First-principles data

[r2SCAN+rVV10] BaSn₂O₄H₂ [P2₁/m], element: Sn: ¹¹⁹Sn IS range over all sites = 0.01 mm/s, peak separation of the ¹¹⁹Sn quadrupole doublet = 2.41 mm/s